Simulation summary

Crystal, Symmetry, Method, Formation enthalpy [eV per atom]
Tl2InSbBr6, R3, r²SCAN+rVV10, -0.77
barium iron ruthenium arsenide (BaFeRuAs2), I-4m2, r2SCAN meta-GGA, -0.69
tantalum ruthenium nitride (Ta3RuN), Cmcm, r2SCAN meta-GGA, -0.71
Ca5Ge5Si2, C2/m, r2SCAN meta-GGA, -0.52